Simulation summary

crystal & space group & system & functional & remark & result \\
\hline
a-In–Ga–Zn–O with cation ratio In:Ga:Zn = 2:1:3 & - & O atom (bonded to 1 In, 1 Ga and 2 Zn; 2.99 Å from the defect) at an O vacancy (charge 0; the missing O was bonded to 1 In and 3 Zn; nearest metals In at 1.4 Å, Zn at 1.9 Å, Zn at 2.0 Å, Zn at 2.2 Å and Zn at 3.2 Å) & HSE06 on r²SCAN geometries & such values missed their lab check; a learned potential made the glass & ¹⁷O NMR quadrupolar coupling parameter C_Q -1.97 MHz \\
amorphous LaAlO3 & - & reaction La-O + CH3OH → La-OCH3 + H-O of one molecule with one La-O bond, at one 2.68 Å bond picked as typical, with the attacked La bonded to 6 O, and the leaving O to 1 Al and 3 La at angles of 92°, 100° and 141° to the bond, in the product & r²SCAN+rVV10 & a learned potential made the glass; other bonds change too; the attacked bond doesn't fully break & partial charge of the attacked lanthanum from Bader analysis 2.18 e; net atomic charge of the leaving O from Bader analysis -1.48 e; QTAIM charge of the molecule's O atom -1.40 e; net Bader charge on the transferring H 0.62 e \\
non-crystalline GeS$_{2}$ & - & one CH4 molecule, TS geometry at one supercell's bottleneck, centred 2.02 Å from the nearest atom of the empty host, with a closest H–S contact of 2.69 Å & r²SCAN+rVV10 & a learned potential made the glass; the top is approximate, as no saddle converged & ω$_{harm}$ of the guest (highest mode, fixed host) 3160 cm^-1; 2nd largest harmonic wavenumber of the guest species with the host immobilized 3140 cm^-1; 3rd highest harmonic eigenfrequency of the guest with the glass immobilised 3130 cm^-1; 4th highest guest harmonic frequency in the frozen-host approximation 3010 cm^-1; 5th highest guest harmonic frequency in the frozen-host approximation 1530 cm^-1; 6th highest guest harmonic frequency in the frozen-host approximation 1530 cm^-1 \\
aqueous hydrolysis of the B-N bond in the boron nitride cluster model B(OH)$_{2}$-NHBH$_{2}$ & - & pure water, 3 explicit water molecules added, via the associative pathway & ωB97M-V/C-PCM//B3LYP-D4 & this method missed its lab check & ΔG$_{RC}$ relative to isolated reactants (T = 25 °C) 13.3 kJ mol⁻¹; free energy at 25 °C of the second activated complex (3 hydrogen transfers) relative to the sum of the individual reactant free energies 115.7 kJ mol⁻¹; Gibbs energy ΔG of the 2nd intermediate (addition complex) relative to the infinitely separated reactants at 25 °C 71.4 kJ mol⁻¹ \\
vacant Al site close to the coherent, pseudomorphic Al$_{0.25}$Ga$_{0.75}$N/GaN(0001) interface & - & 1.0 Å into Al$_{0.25}$Ga$_{0.75}$N from interface 2, the N-polarity (000$\bar{1}$) surface of GaN adjoining Al$_{0.25}$Ga$_{0.75}$N, 4 N first neighbours & DFT-HSE06 & one site in one model; this method missed its lab check & 14N isotropic hyperfine interaction at the main spin-bearing atom, charge state -2 37.9 MHz \\
Cu(hfac)(cod) adsorbed on Al/Cu-terminated η2-CuAl(001) (axes b < c < a) & - & cod: 1,5-cyclooctadiene, hfac: hexafluoroacetylacetonate & detailed balance with unit sticking on r²SCAN+rVV10//rev-vdW-DF2 & the same calculation in rev-vdW-DF2 missed its lab check on binding energies; an adsorbed state has a lower form, perhaps behind a barrier; some starts fell apart, so it may be short-lived & common logarithm of the desorption rate coefficient k$_{des}$ in s⁻¹ at 200 °C -17.8; common logarithm of the desorption rate coefficient k$_{des}$ in s⁻¹ at 300 °C -11.3; common logarithm of the desorption rate coefficient k$_{des}$ in s⁻¹ at 400 °C -6.7 \\
InGaZnO4 & P2/m & Zn on Ga's site next to a vacancy of O, Ga and Zn ordered in rows, charge 0, spin 1/2, on the O site with 2 Ga and 2 Zn at a mean 1.99 Å, about Cs symmetry, nucleus: O with 1 Zn at 1.97 Å and 3 In at 2.17 to 2.18 Å, 1.97 Å from the atom with the most spin, mean of 2 alike & DFT-HSE06 & this charge is never the stable one & oxygen-17 hyperfine interaction tensor eigenvalue closest to zero -42.4 MHz; intermediate-magnitude principal value of the ¹⁷O hyperfine tensor -42.5 MHz; largest-magnitude principal value of the ¹⁷O hyperfine tensor -57.0 MHz; core contribution to the ¹⁷O Fermi contact term 3.17 MHz \\
Pca2₁ HfO$_{2}$ with Mg on 3.12% and Nb on 6.25% of the cation sites & - & no applied stress, one SQS realization with cell contents Hf$_{29}$Nb$_{2}$MgO$_{64}$ & r²SCAN+rVV10 & - & average dynamical charge of Nb, Born (transverse) 6.15 e; average dynamical charge of Hf, Born (transverse) 5.22 e; average dynamical charge of Mg, Born (transverse) 2.40 e; average dynamical charge of O, Born (transverse) -2.60 e \\
zircon (ZrSiO$_{4}$) & - & O vacancy next to a F dopant on an O site ($\mathrm{V_{O}}$–$\mathrm{F_{O}}$), charge -2, spin 1/2, about Cs symmetry, nucleus: Zr with 7 O at 2.23 to 2.79 Å and 1 Si at 2.52 Å, with the most spin & DFT-HSE06 & - & N↑ − N↓ in the atom's Voronoi cell 0.545 electrons; local s-channel spin population (PAW-sphere projection) 0.035 electrons; p-projected spin magnetization within the atom's PAW sphere 0.002 electrons; d-orbital spin population in the atom's PAW sphere 0.356 electrons; atomic f spin population ρ$_{f}$ (PAW sphere) 0.001 electrons \\
o-hafnium(IV) oxide & Pca2$_{1}$ & Ta dopant on a Hf site next to a Sr dopant on a Hf site ($\mathrm{Ta_{Hf}}$–$\mathrm{Sr_{Hf}}$), charge -2, spin 1/2, about C1 symmetry, nucleus: O with 3 Hf at 2.12 to 2.28 Å and 1 Ta at 2.15 Å, 2.15 Å from the atom with the most spin & PBEsol on HSE06 geometries & the electron may be partly the host's own & ¹⁷O isotropic hyperfine coupling constant 2.09 MHz; uniaxial hyperfine constant b of the oxygen-17 nucleus (A∥ = a + 2b) -3.05 MHz; nuclear quadrupole coupling constant of ¹⁷O -1.10 MHz; N↑ − N↓ in the atom's Voronoi cell 0.038 electrons \\
pristine anatase TiO$_{2}$(101) & - & ordered monolayer of the phosphonic acid C7H9O3P (R-PO(OH)2 → RPO3H* + H*, R = benzyl, H* on a surface anion) & r²SCAN+rVV10 on rev-vdW-DF2 geometries & this kind of calculation missed its lab check; at one density or more, protons moved, so the layer isn't quite the equation's product & grafting density giving the lowest per-molecule energy (of 2.58, 3.45 and 5.17) 2.58 molecules/nm² \\
HfZrO4 & Pc & Au on Hf's site, net spin 0 μB at charge -1 and 1 μB at charge -2 & DD-r²SCAN & such values missed their lab check & spectral width of the emission at T = 0 K (e⁻ capture, initial q = -1) 0.66 eV \\
O vacancy holding one H in amorphous In-W oxide (In:W = 5:1) & - & averaged across sites & DD-PBE0 & a learned potential made the glass; not checked against measurements; leaves out levels buried in the valence band, so may be too shallow; some of its traps are shallow in r2SCAN, and may ionise in a larger cell & filled KS defect level vs. CBM, q = -1 -1.92 eV \\
SiC (carborundum) & P6$_{3}$mc & 6H phase, sheared along [1$\bar{1}$00] on (0001), remaining stresses zero & DFT-r2SCAN & - & strain along the plane normal under 21% shear 0.6 %; strain along the plane normal under 24.5% shear 0.7 %; strain along the plane normal under 26.2% shear 0.7 %; strain along the plane normal under 26.7% shear 0.7 % \\
added helium atom in amorphous Ta$_{4}$N$_{5}$ & - & in one cell, at the highest saddle of the easiest endless path, with nearby atoms N 1.95, N 1.96, Ta 2.15, N 2.19, N 2.23, Ta 2.28, Ta 2.63, Ta 2.71 Å away, without zero-point energy & PBEsol on rescaled r²SCAN geometries & not checked against measurements; a cell of the glass isn't fully settled; the settled glass's own saddles weren't calculated, which makes the barrier unsure; for H in metallic glasses such barriers are mostly above the measured ones; a learned potential made the glass & activation energy for helium permeation per atom, relative to the gas 2.92 eV; activation energy for diffusion 2.10 eV \\
clean niobium (110) surface & - & ordered monolayer of the carboxylic acid C9H18O2 (R-COOH → RCOO* + ½ H2, R = octyl) & BEEF-vdW on rev-vdW-DF2 geometries & not checked against measurements; a small difference, which magnifies errors; at one density or more, a carboxylate has bent over, and binds through its carbon too & energy change per molecule added on taking the packing density from 3.72 to 4.34 per nm² (negative if energy is released) -2.7 eV; energy change per molecule added on taking the packing density from 4.34 to 5.21 per nm² (negative if energy is released) -2.2 eV \\
Ir_i in amorphous Ga$_{2}$O$_{3}$ & - & charge state 0, averaged over the lowest-energy site in each cell & PBEsol on r²SCAN geometries & not checked against measurements; a learned potential made the glass; charge or spin leaves the guest in some cells & dissolution energy relative to bulk Ir 2.94 eV; solution energy relative to a free iridium atom -5.43 eV \\
rock-salt MgO with 1 Zr in place of Mg and 2 Li in place of Mg in a 16 f.u. cell & - & lowest-energy config. found, stress = 0, SG Cm, pseudocubic a ≤ b ≤ c & PBEsol on r²SCAN+rVV10 geometries & this method missed its lab check & electronic contribution to the permittivity along a 3.36; clamped-ion permittivity along the b axis 3.35; clamped-ion dielectric constant in the c direction 3.36 \\
an O vacancy near the interface of amorphous La2O3 on amorphous SiO2 & - & 1.8 Å into the amorphous La2O3 from interface 1, at a site bonded to 4 La & DFT-HSE06 & one site in one model; this method missed its lab check & 139La isotropic hyperfine interaction at the main spin-bearing atom, charge state +1 436.3 MHz \\
OH-terminated α-cristobalite SiO$_{2}$(101) with 4.9 single Si-OH groups per nm² & - & band of the C-C stretch of CH bonded to two C and Hf (mixed with the bend of CH bonded to two C and Hf; the higher in wavenumber of 2 such; 4 modes per cell) at the reacting site before the step O-Hf(C5H5)2Cl* + H2O → O-Hf(C5H5)2(OH)* + HCl (earlier: HfCp2Cl2 binds at O-H and loses Cl as HCl), A$_{cell}$ = 1.6 nm² & rev-vdW-DF2 & such values missed their lab check in r2SCAN+rVV10 & ω$_{harm}$ (intensity-weighted mean) 1365 cm^-1 \\
polar orthorhombic (Pca21) HfO2 with La on 12.5% of the cation sites and compensating vacancies on 3.12% of the O sites & - & clamped to the polar phase's (001) plane at +2% biaxial strain, in its own lowest orientation, one quasi-random Hf28La4O62 cell & HSE06 on r²SCAN+rVV10 geometries & not checked against measurements & theoretical VBM–CBM gap (counting any defect levels) 5.45 eV \\
aqueous cleavage of the Si-Si bond of Si(OH)-Si at a corner of a ten-atom cage cut from silicon and capped with H, as on a (111) face (a cluster model of silicon) by water (helped by H3PO4) & - & associative pathway, 3 additional explicit waters, etchant concentration 1 mol/L & PBE0-D3(BJ)/SMD//B3LYP-D4 & this method missed its lab check; the change with temperature is unreliable & log10 of the Eyring rate constant per bond (s⁻¹) at 80 °C and 1 M etchant -3.3; log10 of the Eyring rate constant per bond (s⁻¹) at 160 °C and 1 M etchant -2.2 \\
SiHCl$_{3}$* → SiHCl$_{2}$* + Cl* on Rh(100) & - & - & RPBE//rev-vdW-DF2 & it probably has a faster way to split; further bonds break past the saddle & transition-state energy referenced to the vapor-phase reactant 0.81 eV \\
cubic Sc2O3 & Ia-3 & Zr on Sc's site, on the Sc site with 6 O neighbours at a mean 2.12 Å, net spin 1 μB at charge 0 and 0 μB at charge -1 & DFT-r2SCAN & one charge is never the lowest (negative U); such barriers missed their lab check, and real ones can be far lower & classical electron capture barrier at charge 0 from the configuration coordinate diagram 0.18 eV \\